interstitial H near the interface of SiO2 on the polar faces of 4H-SiC, 2.0 Å into the amorphous SiO2 from interface 2, the C face, (000-1), of 4H-SiC against SiO2, bonded to 1 O at charge +1, bonded to 1 C at charge -1 by DFT-HSE06 (remark: one site in one model; a metastable level; the H stays a proton, with its electrons on the stack's own atoms; its depth differs with its charge; this method missed its lab check; includes rebonding) => E_opt(0 → -1) above EV of 4H-SiC 2.93 eV, E_relax after vertical transition (0 → -1) 1.61 eV, ΔQ = (Σ mi ΔR_i²)^½ between charge states 0 and -1 5.7 amu^½ Å